half-Heusler LuPtSb (space group F-43m); DFT-PBE; E$_f$: -1.16 eV per atom
SnSr$_2$GeF$_8$ (space group P4mm); optB86b-vdW (remark: doubtful: it includes the strain energy of another functional's geometry); E$_f$: -3.19 eV per atom
CrHfN$_2$ (space group P$\bar{3}$m1); PET-OMat-S (machine-learned potential); E$_f$: -0.93 eV per atom
Nb3AsP2 (space group C2); LAK (remark: doubtful: it includes the strain energy of another functional's geometry); E$_f$: -0.88 eV per atom
CoRu$_2$Hf$_3$As$_3$ (space group Amm2); DFT-PBE; E$_f$: -0.76 eV per atom
Pt$_3$TeO$_6$ (space group R3); DFT-PBE (remark: doubtful: it includes the strain energy of another functional's geometry); E$_f$: -0.14 eV per atom
SnS$_2$ (tin disulfide) (space group Pa$\bar{3}$); DFT (LDA) (remark: doubtful: it includes the strain energy of another functional's geometry); E$_f$: -0.32 eV per atom [experiment: SnS2 (P-3m1): formation enthalpy = -36.7 kcal/mol (298 K)]
Fe$_3$Mo$_3$Ge$_2$ (space group Pmmm); DFT-PBE; E$_f$: 0.05 eV per atom
Hf3NbC4 (space group R-3m); DFT-PBE; E$_f$: -0.93 eV per atom
NbMoSe4 (space group Cm); rev-vdW-DF2; E$_f$: -0.75 eV per atom
NiCoO$_3$ (space group R$\bar{3}$); PBE+U; E$_f$: -1.17 eV per atom
MoSTe (space group R3m); SevenNet-l3i5 (machine-learned potential) (remark: doubtful: it includes the strain energy of another functional's geometry); E$_f$: -0.47 eV per atom
Sn2ZnS3 (space group P-3m1); PET-OMAD-S (machine-learned potential); E$_f$: -0.47 eV per atom
Fe$_2$Ni (space group Fm$\bar{3}$m); DFT-PBE; E$_f$: 0.48 eV per atom
SnSiO4 (space group P2); MACE-MPA-0+D3(BJ) (machine-learned potential); E$_f$: -2.27 eV per atom
TaSbO5 (space group Pmma); DFT-r2SCAN (remark: doubtful: it includes the strain energy of another functional's geometry); E$_f$: -2.26 eV per atom
WTiZr$_2$Si$_4$ (space group Pmm2); DFT-PBEsol; E$_f$: -0.48 eV per atom
HgScC$_2$ (space group P4/nmm); PW91; E$_f$: 0.27 eV per atom
Pb$_2$Pd$_2$TaSc (space group R3m); DFT-PBE; E$_f$: -0.28 eV per atom
ScLi (space group P4/mmm); PET-OMat-S (machine-learned potential); E$_f$: 0.12 eV per atom
AlGaN$_2$ (space group Ima2); DFT-PBEsol (remark: doubtful: it includes the strain energy of another functional's geometry); E$_f$: -1.21 eV per atom
Mg$_7$S$_4$Se$_3$ (space group R3m); PET-MAD-S 1.6+D3(BJ) (machine-learned potential); E$_f$: -1.61 eV per atom
CoNiSi$_2$ (space group P2$_1$); SevenNet-0 (machine-learned potential); E$_f$: -0.56 eV per atom
MgZn2PSb (space group P4mm); PET-OMat-S (machine-learned potential); E$_f$: -0.08 eV per atom
Co$_2$GeSi (space group P2$_1$/m); SCAN (remark: doubtful: it includes the strain energy of another functional's geometry); E$_f$: -0.33 eV per atom
ZrC (zirconium carbide) (space group P6$_3$mc); r2SCAN+SOC (remark: doubtful: it includes the strain energy of another functional's geometry); E$_f$: -0.50 eV per atom [experiment: ZrC (NaCl type, Fm-3m): formation enthalpy = -0.976 eV/atom]
PdLi$_2$H$_2$ (space group I4/mmm); DFT (LDA) (remark: doubtful: it includes the strain energy of another functional's geometry); E$_f$: -0.52 eV per atom
AuAlO2 (space group P4/mmm); vdW-DF2 (remark: doubtful: it includes the strain energy of another functional's geometry); E$_f$: -1.41 eV per atom
CuAlO2 (space group P4mm); MACE-MPA-0 (machine-learned potential); E$_f$: -1.45 eV per atom
TaSi$_2$CGe$_2$ (space group Imm2); PET-OMat-S (machine-learned potential); E$_f$: 0.29 eV per atom
MnV$_8$Y$_3$Ge$_{10}$ (space group Cm); DFT-PBE; E$_f$: -0.41 eV per atom
Sn4C3Ge (space group Amm2); MACE-MPA-0 (machine-learned potential); E$_f$: 0.71 eV per atom